{"formula": "L12 ZrPt3", "sg": "Pm-3m", "xc": "r2SCAN", "field gradient Vzz (Zr) [×10²¹ V/m²]": 0.00}
{"formula": "BaPd3Sn", "sg": "Imma", "xc": "r2SCAN", "mean Bader charge (Ba) [e]": 1.35, "mean Bader charge (Pd) [e]": -0.56, "mean Bader charge (Sn) [e]": 0.33}
{"formula": "AgCuGeTe4Zn", "sg": "I-4", "xc": "HSE06", "computed band gap [eV]": 0.36}
{"formula": "As2Ba6BiP", "sg": "P21/c", "xc": "HSE06", "computed least direct gap [eV]": 1.21, "computed band gap with spin-orbit coupling [eV]": 0.97, "computed least direct gap with spin-orbit coupling [eV]": 1.00}
{"formula": "CuMoO6Te", "sg": "P21212", "xc": "r2SCAN+U+rVV10", "net magnetic moment [μB per atom]": 0.11}
{"formula": "CrCu4Te4", "sg": "I-42m", "xc": "r2SCAN", "field gradient Vzz (Cr) [×10²¹ V/m²]": -0.08, "field gradient's asymmetry (Cr)": 0.00, "quadrupole coupling size (Cr) [MHz]": 0.302, "highest NQR line (Cr) [MHz]": 0.151, "field gradient Vzz (Te) [×10²¹ V/m²]": 4.54, "field gradient's asymmetry (Te)": 0.55}
{"formula": "CaZn3Al2", "sg": "P6/mmm", "xc": "r2SCAN", "mean Bader charge (Ca) [e]": 1.33, "mean Bader charge (Zn) [e]": -0.92, "mean Bader charge (Al) [e]": 0.71}
{"formula": "CuZr", "sg": "P21/m", "xc": "r2SCAN", "elastic constant (C46) [GPa]": 2.8}
{"formula": "AgBiSn2", "sg": "R-3m", "xc": "r2SCAN+rVV10", "wavelength (dip in reflectance) [nm]": 480, "reflectance (dip in reflectance) [%]": 75}
{"formula": "Co2Sc3Sn4", "sg": "C2/m", "xc": "r2SCAN", "elastic constant (C44) [GPa]": 40.4, "elastic constant (C55) [GPa]": 28.3, "elastic constant (C66) [GPa]": 60.3, "elastic constant (C15) [GPa]": -4.9, "elastic constant (C25) [GPa]": 10.8, "elastic constant (C35) [GPa]": -17.6}
{"formula": "Pd14PtAg", "sg": "Amm2", "xc": "r2SCAN", "nearest neighbours (Pd–Ag) [Å]": 2.76, "nearest neighbours (Pd–Pd) [Å]": 2.76, "nearest neighbours (Pd–Pt) [Å]": 2.77}
{"formula": "C10H6Cl2N2O2", "sg": "P21/c", "xc": "r2SCAN+rVV10 shifted to the HSE06 gap", "onset of direct absorption at 1 per μm [eV]": 3.98, "computed onset above band gap [eV]": 0.55, "onset of direct absorption at 10 per μm [eV]": 3.98, "direct absorption at 589 nm [per μm]": 0.00, "efficiency of an ideal solar cell 0.5 μm thick by direct absorption [%]": 0.0}